Computed values

Formula  Space group  System  Theory  Magnetic moment of In at the transition state [μ_B]  Relaxation volume at the saddle point [Å³]  Nearest indium-zirconium distance at the transition state [Å]
Zr  P63/mmc  In migration by the vacancy mechanism, on Zr's site, paired with a vacancy of Zr  r²SCAN  0  -10.0  2.90